Li2VO(P2O7) in P21/c by r2SCAN+U => electron effective mass along c 14 m_0
Cu6MnZn2 in C2/m, No. 12 by r2SCAN meta-GGA => resistivity × MFP, worst axis 18.0 ×10⁻¹⁶ Ω m²